Calculated properties

formula & space group & method & hyperbolic window width [eV] & avg. Im ε$_{inter}$ for λ from 800 to 2500 nm \\
\hline
DyRhIn5 & P4/mmm, tetragonal & r2SCAN & 0.00 & 29 \\
Fr$_{5}$N$_{3}$Pt$_{3}$ & #189 & r2SCAN+rVV10 & 2.78 & 1.2 \\
CuIn$_{3}$Mg$_{4}$ & #123 & r2SCAN & 0.00 & 42 \\
InMg$_{3}$Pd & #12 & r2SCAN & 0.00 & 44 \\
Ga$_{2}$Mg$_{6}$Rh & #189 & r2SCAN & 0.00 & 56 \\
AuPt$_{2}$Zn & #166 & r2SCAN & 0.00 & 30 \\
Ga$_{2}$Pt$_{4}$Zn$_{5}$ & #10 & r2SCAN & 0.00 & 33 \\
Ba$_{2}$GaPt$_{2}$ & #15 & r2SCAN & 0.00 & 36 \\